DFT results

With rSCAN, we obtain for As1 Bi1 Ga1 In1 (11-20) (space group No. 160) (thickness t = 8.9 Å) an ionization potential (IP) of 4.7 eV.
With GGA-PBEsol, we obtain for α-AlF3 (space group R-3c) a calculated largest energy gap near the Fermi level of 7.700 eV and a calculated energy gap between occupied and unoccupied states of 7.700 eV. When it is measured, the band gap is 11.0 eV (approximate value).
With WC, we obtain for Cu2 Ni1 (space group No. 71) a mean magnitude of the group velocity on the Fermi surface of 4.654 10⁵ m/s.
Calculations on S substituting for N (site 2 of 3) in Zr4TiN5 (space group R-3m) (6.67% S) with GGA-PBEsol yield an electronic DOS in a window of about ±0.4 eV centered on the Fermi energy of 0.362 states/eV per atom.
Calculations on Sr (001) (space group No. 225) (thickness t = 9.0 Å) with revPBE yield a calculated band gap of 0.0 eV. Experimentally, bulk Sr (fcc, Fm-3m) has a band gap of 0 eV (a metal, no gap).
With DFT-LDA, we obtain for 3R-NbSe<sub>2</sub> an electronic DOS in a window of about ±0.2 eV centered on the Fermi energy of 0.874 states/eV per atom and a mean magnitude of the group velocity on the Fermi surface of 2.616 10⁵ m/s.
With HSE, we obtain for N1 Ta1 (space group No. 109) a calculated band gap of 1.0 eV. As measured, N1 Ta1 (ε, hexagonal, P-62m) has a band gap of 0 eV (a metal, no gap).
Calculations on Ca3GeS (space group Pnma) with HSE yield a calculated largest energy gap near the Fermi level of 1.134 eV and a calculated energy gap between occupied and unoccupied states of 1.134 eV.
Calculations on Mg substituting for Sc (site 5 of 5) in In1 N5 Sb1 Sc5 (space group No. 156) (substitution level 1/15) with GGA-PBE (remark: doubtful: it includes the strain energy of another functional's geometry) yield a substitution energy E<sub>sub</sub> of 2.6 eV.
With r2SCAN+D4, we obtain for a 2D form of Bi4 Sb2 Te9 an electron affinity χ of 4.4 eV.
Calculations on a neutral Ga-on-In antisite (site 1 of 4) in In4YGaAl6N12 (space group P1) (24-atom cell, from the pure elements) with PET-OMat-S (machine-learned potential) yield an E<sub>form</sub> of -0.9 eV.
Calculations on C1 N1 Zr2 (space group No. 123) with MACE-MPA-0 (machine-learned potential) yield a Voigt–Reuss–Hill shear modulus of 179.7 GPa, a Hill Young's modulus E<sub>H</sub> of 437.0 GPa, an E<sub>mix</sub> (ref. ZrN and ZrC, both Fm-3m) of -62.77 meV/atom, a VRH Poisson's ratio of 0.216, a polycrystalline longitudinal sound velocity of 8.488 km/s and a polycrystalline transverse sound velocity of 5.111 km/s.
With PBE+D3(BJ), we obtain for the neutral Ti vacancy in alpha-TiCl<sub>3</sub> (32 atoms per supercell) a mean outward relaxation of the nearest neighbours around the defect of 0.051 angstrom and a maximum displacement of a host atom from its unrelaxed position of 0.226 angstrom.
Calculations on a (100) film of SnP (about 12 Å thick, with Al for the outermost Sn) with GGA-PBEsol yield an average nearest-neighbor distance ⟨d<sub>NN</sub>⟩ of 2.475 angstrom, a thickness between the outermost atoms of 9.795 angstrom and a nearest-neighbour separation between a substitutional atom and the host film of 2.300 angstrom.
With r²SCAN, we obtain for Cl1 In1 (001) (space group No. 63) (thickness t = 13.4 Å) an ionization potential (IP) of 5.2 eV.
With WC, we obtain for Mn1 Zn1 (110) (space group No. 221) (thickness t = 8.3 Å) a calculated band gap of 0.0 eV.